Al4SiGe3O14 (space group R-3m) by MACE-MPA-0 (machine-learned potential) => elastic stiffness coefficient c44 130.4 GPa, Poisson's ratio νH in the Hill approximation 0.367, aggregate compressional wave velocity VP 8.090 km s⁻¹, vt (polycrystal) 3.711 km s⁻¹, Debye temperature from elastic wave velocities 593.8 K